DFT results

crystal, system, theory, remark, "avg. Y Born effective charge (BEC, aa component) [e]", average Y Born charge Z* parallel to b [e], mean Y Born charge Z* parallel to the c axis [e], "avg. O Born effective charge (BEC, aa component) [e]", average O Born charge Z* parallel to b [e], mean O Born charge Z* parallel to the c axis [e]
perovskite-type BaZrO3 with 2 Y on the Zr sublattice and 1 vacancy on the O sublattice per 8 formula units, "lowest-energy configuration found, zero stress, Pmm2, pseudocubic axes a ≤ b ≤ c", PBEsol on r2SCAN+rVV10 geometries, not checked against measurements, 2.95, 4.54, 4.53, -2.79, -2.82, -2.85